Simulation summary

Task: estimate the r²SCAN+rVV10 result for Ca on Sb's site in orthorhombic Sb2Se3 (Pnma) (on the 4c site with 6 Se neighbours at a mean 2.95 Å).
Answer: r_min(Ca–Se), charge state q = +1 2.91 Å, calcium displacement from the lattice site in the +1 charge state 0.66 Å, r_min(Ca–Se), charge state q = -1 2.92 Å and calcium displacement from the lattice site in the -1 charge state 0.31 Å